crystal & space group & case & method & remark & thermoelectric power (TEP) at 900 K with doping of 1e+18 per cubic centimetre [μV/K] & thermoelectric power (TEP) at 900 K with doping of 1e+19 per cubic centimetre [μV/K] & thermoelectric power (TEP) at 900 K with doping of 1e+20 per cubic centimetre [μV/K] & thermoelectric power (TEP) at 900 K with doping of 1e+21 per cubic centimetre [μV/K] \\
\hline
C8H8BF2LiN2O4 & P2_1/m & n-type carriers & HSE06+SOC & The electrons are so heavy that they may hop rather than move in bands, which the calculation assumes & -768 & -569 & -370 & -161 \\
NbPtGa & F-43m & p-type transport & r2SCAN+SOC & The undoped crystal's own electrons and holes change the coefficient by 10 μV/K or more up to 10¹⁸ per cm³ at 600 K and up to 10¹⁹ at 900 K, and the second set's often at heavier doping and lower temperature too. Those values hang on the gap, and on giving electrons and holes the same relaxation time. HSE06 gives these bands a gap of 0.92 eV & 44 & 417 & 315 & 141 \\
BaAg2MgV2O8 & P-3 & holes & HSE06+SOC & - & 861 & 663 & 464 & 264 \\
monoclinic AgSCN & - & n-type carriers & HSE06+SOC & - & -698 & -500 & -307 & -148 \\
Se2S & C2 & n-type carriers & HSE06+SOC & - & -702 & -504 & -313 & -159 \\
magnesite (MgCO3) & R-3c & p-type transport & HSE06+SOC & - & 905 & 707 & 508 & 309 \\
HfTiO4 & I41/a & holes & r2SCAN+SOC & - & 838 & 639 & 442 & 249 \\
K2NaInP2 & Ibam & electrons & r2SCAN+SOC & - & -557 & -368 & -230 & -136 \\
ZnInAlTe3Se & P1 & p-type transport & r2SCAN+SOC & - & 645 & 449 & 267 & 125 \\
Sr2TeF2 & I4/mmm & electrons & r2SCAN+SOC & - & -724 & -526 & -328 & -138 \\
Hf2TiPd4As4 & Pm & p-type transport & r2SCAN+SOC & The undoped crystal's own electrons and holes change the coefficient by 10 μV/K or more up to 10²⁰ per cm³ at 300 K, up to 10²¹ at 600 K and up to 10²¹ at 900 K, and the second set's often at heavier doping and lower temperature too. Those values hang on the overlap, and on giving electrons and holes the same relaxation time. r2SCAN can close a real gap. HSE06 gives these bands no gap & 29 & 30 & 37 & 66 \\
Y4AgBiS8 & R3m & n-type carriers & HSE06+SOC & - & -688 & -490 & -296 & -124 \\